r²SCAN gives hexagonal Ca₃NP [P6₃/mmc] a lowest optical phonon at the zone centre (negative if imaginary) of -39.01 cm⁻¹. GGA-PBEsol predicts that tetragonal GaAl₂As₂Sb [I-4m2] (+1.5% [100] uniaxial strain) has an energy relative to the unstrained cell of 1.580 meV/atom and a uniaxial stress, positive in tension of 1.374 GPa. r²SCAN+D3(BJ) gives Al4TeSeS2 [R3m] (at 4 GPa) a lowest optical phonon at the zone centre (negative if imaginary) of 35.76 cm⁻¹. WC predicts that tetragonal TaCu₂Al [P4/mmm] (fixed TaCo₂Al cell) has a mean Fermi velocity of 5.907 10⁵ m/s. PET-OMat-S (machine-learned potential) gives tetragonal MnFe₂Al₃ [P4/mmm] (at a pressure of 4 GPa) a lowest optical phonon at the zone centre (negative if imaginary) of 172.0 cm⁻¹. r²SCAN gives monoclinic Na₆Ga₂As₃P [Cm] a mean electron effective mass of 0.55 electron masses. rev-vdW-DF2 predicts that rhombohedral RbRhSe₂ [R-3m] has a volume of 23.9 Å³ per atom. AM05 gives rhombohedral Y₂InC [R-3m] a mean Fermi velocity of 3.002 10⁵ m/s. OFR2 predicts that trigonal NiCu₃Ag₂ [P-3m1] has a volume of 13.1 Å³ per atom. HISS gives tetragonal NaTbO₂ [I4₁/amd] (+1% equibiaxial strain in (001)) a volume of 13.9 Å³ per atom. EAM (force field) predicts that tetragonal TaPt [P4/nmm] (+1.5% equibiaxial strain in (100)) (remark: without LO-TO splitting) has a highest zone-center phonon frequency of 145 cm⁻¹. HSE predicts that tetragonal zircon BiVO4 [I41/amd] (remark: doubtful: it includes the strain energy of another functional's geometry) has a formation energy of -2.02 eV per atom.